DFT results

At the PBE level, GeSiN₂O in P2₁, monoclinic (+2.4% (001) biaxial strain) (remark: doubtful) shows a directional harmonic mean hole mass ⟨1/mh*⟩⁻¹ of 5.464 m_e. At the LAK level, ordered HfSn₀.₅Si₀.₅O₄ in I-4m2, tetragonal (-1.5% (001) biaxial strain) (remark: doubtful) shows a directional harmonic mean hole mass ⟨1/mh*⟩⁻¹ of 1.491 m_e. According to PBEsol, LiLaSb₂O₇ in I-4m2, tetragonal (-4.5% (001) biaxial strain) has a directional harmonic mean hole mass ⟨1/mh*⟩⁻¹ of 1.662 m_e. At the LDA+U level, Na2FeO3 in Cmc21 (remark: doubtful) shows a directional harmonic mean hole mass ⟨1/mh*⟩⁻¹ of 2.381 m_e.